Q: What does r2SCAN+rVV10 give for the CsFeAlH$_{6}$(0001) surface in #149 (treated as non-magnetic)?
A: The VBM depth below vacuum is 0.9 eV.

Q: What does r2SCAN give for the LaMg$_{3}$Pd$_{2}$(10$\bar{1}$0) surface in #191?
A: The surface energy σ is 0.9 J m⁻².

Q: What does r2SCAN give for the PbSnS$_{2}$(10$\bar{1}$7) surface in #166?
A: The VBM depth below vacuum is 4.5 eV.

Task: estimate the HSE06 result for wurtzite AlSb.
Answer: magnetic moment per atom 0.0 μB/atom